Computed values

formula & space group & system & theory & hydrolysis reaction energy ΔE for AsH$_{3}$ generation [eV per H₂O] \\
\hline
NaNi2BeAs & P4/nmm & anion: As & r2SCAN+rVV10 & -1.90 \\